{"formula": "cubic indium(III) oxide", "case": "Ni-on-In substitution (Ni_{In}), charge -1, spin 1, on the In site with 6 O at a mean 2.18 Å, about S6 symmetry, nucleus: In with 6 O at 2.15 to 2.23 Å, 3.3 Å from the atom with the most spin, mean of 6 alike", "xc": "HSE06", "CQ(¹¹⁵In) [MHz]": -99.8, "η_EFG": 0.82, "∫(ρ↑ − ρ↓) dV over the atom's Voronoi cell [electrons]": 0.000, "spin-up minus spin-down s occupation in the atom's PAW sphere [electrons]": -0.001}
{"formula": "IGZO", "sg": "P2/m", "case": "Re-on-Ga substitution (Re_{Ga}), Ga and Zn ordered in rows, charge +3, spin 1/2, about Cs symmetry, nucleus: In with 6 O at 2.14 to 2.38 Å, 3.74 Å from the atom with the most spin", "xc": "PBEsol on HSE06 geometries", "CQ(¹¹⁵In) [MHz]": 227, "∫(ρ↑ − ρ↓) dV over the atom's Voronoi cell [electrons]": 0.007}